First-principles data

At the r2SCAN-D4//ωB97X-D3(BJ) level, the gas-phase dissociation IrCp(NCMe) → Ir(NCMe) + Cp (NCMe: acetonitrile) (remark: not checked against measurements) shows a bond dissociation energy at 0 K of 4.71 eV.
According to CCSD(T)//ωB97X-D3(BJ), the gas-phase dissociation SiCl3(NEt2) → SiCl2(NEt2) + Cl (remark: not checked against measurements) has a bond dissociation energy at 0 K of 4.75 eV.
According to B2GP-PLYP-D3(BJ)//ωB97X-D3(BJ), the gas-phase dissociation Co(MeCp)(chd) → Co(chd) + MeCp (chd: 1,3-cyclohexadiene) (remark: not checked against measurements; the double hybrid and the other functionals disagree; a ground state's spin is unsure; spin-contaminated) has a bond dissociation energy at 0 K of 5.94 eV.
According to CCSD(T)//ωB97X-D3(BJ), the gas-phase dissociation MgCp(vinyl) → Mg(vinyl) + Cp (remark: not checked against measurements) has a bond dissociation energy at 0 K of 3.73 eV.
At the CCSD(T)//ωB97X-D3(BJ) level, gas-phase TeH(NiPr2) fragmenting into Te(NiPr2) and atomic hydrogen (remark: not checked against measurements) shows a bond dissociation energy at 0 K of 2.44 eV.
At the r2SCAN-D4//ωB97X-D3(BJ) level, the gas-phase dissociation Ru(vtms)(CO)3 → Ru(CO)3 + SiMe3(vinyl) (vtms: vinyltrimethylsilane) (remark: not checked against measurements) shows a bond dissociation energy at 0 K of 1.77 eV.
At the PBE0-D3(BJ)//ωB97X-D3(BJ) level, the gas-phase dissociation SiCl3(hfac) → SiCl2(hfac) + Cl (hfac: hexafluoroacetylacetonato) (remark: not checked against measurements) shows a bond dissociation energy at 0 K of 2.31 eV.
At the r2SCAN-D4//ωB97X-D3(BJ) level, the gas-phase dissociation BMe2(dmae) → BMe(dmae) + CH3 (dmae: 2-dimethylaminoethoxo) (remark: not checked against measurements) shows a bond dissociation energy at 0 K of 3.72 eV.
At the CCSD(T)//ωB97X-D3(BJ) level, the isolated-molecule dissociation BCl2(acac) → BCl2 + acac (acac: acetylacetonato) (remark: not checked against measurements) shows a bond dissociation energy at 0 K of 5.74 eV.
According to B2GP-PLYP-D3(BJ)//ωB97X-D3(BJ), the gas-phase dissociation NbCl5(SMe2) → NbCl4(SMe2) + Cl (remark: not checked against measurements) has a bond dissociation energy at 0 K of 3.01 eV.
According to B2GP-PLYP-D3(BJ)//ωB97X-D3(BJ), the gas-phase dissociation ScCp2H → ScCpH + Cp (remark: not checked against measurements) has a bond dissociation energy at 0 K of 4.68 eV.
At the r2SCAN-D4//ωB97X-D3(BJ) level, the gas-phase dissociation W(O)Et4 → WEt4 + O (remark: not checked against measurements) shows a bond dissociation energy at 0 K of 6.58 eV.